Calculated properties

Compound & Symmetry & Method & Result \\
\hline
H10MnN4O8S2 & P-1, no. 2 & r2SCAN+U+rVV10 & rms displacement at 298 K (Mn, a) 0.106 Å; rms displacement at 298 K (Mn, b) 0.111 Å; rms displacement at 298 K (Mn, c) 0.117 Å; rms displacement at 298 K (N, a) 0.116 Å; rms displacement at 298 K (N, b) 0.122 Å; rms displacement at 298 K (N, c) 0.119 Å \\
Gd5O12V2 & C2, no. 5 & r2SCAN+U & rms displacement at 298 K (Gd, a) 0.062 Å; rms displacement at 298 K (Gd, b) 0.065 Å; rms displacement at 298 K (Gd, c) 0.065 Å; rms displacement at 298 K (V, a) 0.059 Å; rms displacement at 298 K (V, b) 0.064 Å; rms displacement at 298 K (V, c) 0.074 Å \\
GeO6SeSr & P312, no. 149 & r2SCAN meta-GGA & rms displacement at 298 K (O, c) 0.085 Å; rms displacement at 298 K (O, perpendicular to c) 0.077 Å \\
CuO2Rb5Te & P4/mmm, no. 123 & r2SCAN+rVV10 & rms displacement at 298 K (Te, c) 0.152 Å; rms displacement at 298 K (Te, perpendicular to c) 0.145 Å \\
Cs2KBP2 & C2/m & r2SCAN+rVV10 & rms displacement at 298 K (Cs, a) 0.208 Å; rms displacement at 298 K (Cs, b) 0.167 Å; rms displacement at 298 K (Cs, c) 0.182 Å; rms displacement at 298 K (K, a) 0.204 Å; rms displacement at 298 K (K, b) 0.179 Å; rms displacement at 298 K (K, c) 0.206 Å \\
LuRbS2 & R-3m, no. 166 & r2SCAN+rVV10 & rms displacement at 298 K (Rb, c) 0.105 Å; rms displacement at 298 K (Rb, perpendicular to c) 0.125 Å; rms displacement at 298 K (Lu, c) 0.089 Å; rms displacement at 298 K (Lu, perpendicular to c) 0.081 Å; rms displacement at 298 K (S, c) 0.089 Å; rms displacement at 298 K (S, perpendicular to c) 0.088 Å \\
AgHfS4Sc & Imma, no. 74 & r2SCAN meta-GGA & rms displacement at 298 K (Hf, a) 0.088 Å; rms displacement at 298 K (Hf, b) 0.106 Å; rms displacement at 298 K (Hf, c) 0.093 Å; rms displacement at 298 K (S, a) 0.093 Å; rms displacement at 298 K (S, b) 0.097 Å; rms displacement at 298 K (S, c) 0.093 Å \\
Ba(NH3)2Br2 & R-3m & r2SCAN+rVV10 & rms displacement at 298 K (Ba, c) 0.133 Å; rms displacement at 298 K (Ba, perpendicular to c) 0.128 Å; rms displacement at 298 K (N, c) 0.154 Å; rms displacement at 298 K (N, perpendicular to c) 0.155 Å; rms displacement at 298 K (H, c) 0.244 Å; rms displacement at 298 K (H, perpendicular to c) 0.221 Å \\
MgGa2Te4 & I-4 & r2SCAN+rVV10 & rms displacement at 298 K (Mg, c) 0.140 Å; rms displacement at 298 K (Mg, perpendicular to c) 0.128 Å; rms displacement at 298 K (Ga, c) 0.114 Å; rms displacement at 298 K (Ga, perpendicular to c) 0.123 Å; rms displacement at 298 K (Te, c) 0.118 Å; rms displacement at 298 K (Te, perpendicular to c) 0.119 Å \\
delta′-O3SiSr & - & r2SCAN meta-GGA & rms displacement at 298 K (Sr, a) 0.077 Å; rms displacement at 298 K (Sr, b) 0.093 Å; rms displacement at 298 K (Sr, c) 0.081 Å; rms displacement at 298 K (Si, a) 0.070 Å; rms displacement at 298 K (Si, b) 0.073 Å; rms displacement at 298 K (Si, c) 0.070 Å \\
AgCr3O8 & C2/m & r2SCAN+U & rms displacement at 298 K (O, a) 0.109 Å; rms displacement at 298 K (O, b) 0.110 Å; rms displacement at 298 K (O, c) 0.111 Å \\
CuGePS & R3m, no. 160 & r2SCAN meta-GGA & rms displacement at 298 K (Cu, c) 0.096 Å; rms displacement at 298 K (Cu, perpendicular to c) 0.114 Å; rms displacement at 298 K (Ge, c) 0.081 Å; rms displacement at 298 K (Ge, perpendicular to c) 0.080 Å; rms displacement at 298 K (P, c) 0.080 Å; rms displacement at 298 K (P, perpendicular to c) 0.080 Å \\
Ag2SiTe3 & Cmc21, no. 36 & r2SCAN+rVV10 & rms displacement at 298 K (Te, a) 0.145 Å; rms displacement at 298 K (Te, b) 0.145 Å; rms displacement at 298 K (Te, c) 0.142 Å \\
AgScSe4Zr & Imma, no. 74 & r2SCAN+rVV10 & rms displacement at 298 K (Ag, a) 0.124 Å; rms displacement at 298 K (Ag, b) 0.138 Å; rms displacement at 298 K (Ag, c) 0.129 Å; rms displacement at 298 K (Sc, a) 0.116 Å; rms displacement at 298 K (Sc, b) 0.111 Å; rms displacement at 298 K (Sc, c) 0.111 Å \\
PSbSr2Zn & Cmc21, no. 36 & r2SCAN+rVV10 & rms displacement at 298 K (Sr, a) 0.104 Å; rms displacement at 298 K (Sr, b) 0.101 Å; rms displacement at 298 K (Sr, c) 0.113 Å; rms displacement at 298 K (Zn, a) 0.097 Å; rms displacement at 298 K (Zn, b) 0.127 Å; rms displacement at 298 K (Zn, c) 0.115 Å \\
Ag3Bi3MnSe8 & R-3m, no. 166 & r2SCAN+rVV10 & rms displacement at 298 K (Ag, c) 0.124 Å; rms displacement at 298 K (Ag, perpendicular to c) 0.139 Å; rms displacement at 298 K (Bi, c) 0.128 Å; rms displacement at 298 K (Bi, perpendicular to c) 0.105 Å; rms displacement at 298 K (Mn, c) 0.113 Å; rms displacement at 298 K (Mn, perpendicular to c) 0.106 Å \\
La3O7Os & Cmcm, no. 63 & r2SCAN meta-GGA & rms displacement at 298 K (O, a) 0.096 Å; rms displacement at 298 K (O, b) 0.109 Å; rms displacement at 298 K (O, c) 0.081 Å \\
RuTa2O7F & Cmmm & r2SCAN meta-GGA & rms displacement at 298 K (O, a) 0.083 Å; rms displacement at 298 K (O, b) 0.082 Å; rms displacement at 298 K (O, c) 0.082 Å; rms displacement at 298 K (F, a) 0.085 Å; rms displacement at 298 K (F, b) 0.060 Å; rms displacement at 298 K (F, c) 0.125 Å \\
BiF7Ge & P21, no. 4 & r2SCAN meta-GGA & rms displacement at 298 K (Bi, a) 0.085 Å; rms displacement at 298 K (Bi, b) 0.085 Å; rms displacement at 298 K (Bi, c) 0.080 Å; rms displacement at 298 K (Ge, a) 0.079 Å; rms displacement at 298 K (Ge, b) 0.082 Å; rms displacement at 298 K (Ge, c) 0.075 Å \\
GePdS3 & C2/m, no. 12 & r2SCAN+rVV10 & rms displacement at 298 K (Pd, a) 0.120 Å; rms displacement at 298 K (Pd, b) 0.085 Å; rms displacement at 298 K (Pd, c) 0.112 Å; rms displacement at 298 K (Ge, a) 0.129 Å; rms displacement at 298 K (Ge, b) 0.085 Å; rms displacement at 298 K (Ge, c) 0.113 Å \\
GeLu2O5 & Pnma, no. 62 & r2SCAN meta-GGA & rms displacement at 298 K (O, a) 0.075 Å; rms displacement at 298 K (O, b) 0.069 Å; rms displacement at 298 K (O, c) 0.076 Å \\
Ag6MgF12 & R-3 & r2SCAN meta-GGA & rms displacement at 298 K (Ag, c) 0.093 Å; rms displacement at 298 K (Ag, perpendicular to c) 0.129 Å; rms displacement at 298 K (Mg, c) 0.088 Å; rms displacement at 298 K (Mg, perpendicular to c) 0.099 Å; rms displacement at 298 K (F, c) 0.134 Å; rms displacement at 298 K (F, perpendicular to c) 0.147 Å \\
CuInSe4Sn & I-4, no. 82 & r2SCAN+rVV10 & rms displacement at 298 K (Se, c) 0.119 Å; rms displacement at 298 K (Se, perpendicular to c) 0.115 Å \\
Ba3MoO9Rh2 & P63/mmc, no. 194 & r2SCAN meta-GGA & rms displacement at 298 K (Ba, c) 0.092 Å; rms displacement at 298 K (Ba, perpendicular to c) 0.080 Å; rms displacement at 298 K (Rh, c) 0.054 Å; rms displacement at 298 K (Rh, perpendicular to c) 0.056 Å; rms displacement at 298 K (Mo, c) 0.055 Å; rms displacement at 298 K (Mo, perpendicular to c) 0.057 Å \\